Calculated properties

| Compound | System | Theory | Remark | Quadrupole coupling C_Q of ¹⁷O [MHz] | Field-gradient asymmetry η |
|---|---|---|---|---|---|
| amorphous InGaZnO4 | O atom (bonded to 2 In, 1 Ga and 1 Zn at 1.85 to 2.42 Å), defect-free, quenched sample 6 | r2SCAN | such values missed their lab check; a learned potential made the glass | -2.81 | 0.63 |